First-principles data

cubic GaIn₃P₄ (I-43m) by DFT (LDA) → lowest zone-centre optic mode frequency (negative when imaginary) 31.30 1/cm
tetragonal Ge₂Ni₂Th (I4/mmm), -0.75% biaxial strain parallel to (001) by DFT (r2SCAN) → lowest zone-centre optic mode frequency (negative when imaginary) 52.78 1/cm
hcp Ru (P63/mmc), at 2 GPa by PET-MAD-S 1.6 (machine-learned potential) → lowest zone-centre optic mode frequency (negative when imaginary) 189.9 1/cm
Ni3Cu4Al5 (Cmm2) by SevenNet-0 (machine-learned potential) (remark: doubtful: it relaxed to a cell whose proportions differ from the given one's by over 8%) → lowest zone-centre optic mode frequency (negative when imaginary) -105.2 1/cm
BrGe₂P, 2D form, both in-plane lattice constants changed by +2% by DFT (PBEsol) → lowest zone-centre optic mode frequency (negative when imaginary) 39.87 1/cm
theta-NTa, -2.4% biaxial strain parallel to (0001) by MACE-MPA-0 (machine-learned potential) → lowest zone-centre optic mode frequency (negative when imaginary) 434.4 1/cm
KF (Fm-3m), +3.6% biaxial strain in the (111) plane, other dimensions held by DFT (PBE) → lowest zone-centre optic mode frequency (negative when imaginary) 134.7 1/cm, mean high-frequency relative permittivity 1.912, n∞ (orientational average) 1.383, birefringence (ne − no) -0.004; vs experiment: unstrained KF (Fm-3m): electronic permittivity 1.85, refractive index 1.363 (at 589 nm)
trigonal HgTe₄Zn₃ (P3m1) by DFT (PBEsol) → lowest zone-centre optic mode frequency (negative when imaginary) 22.85 1/cm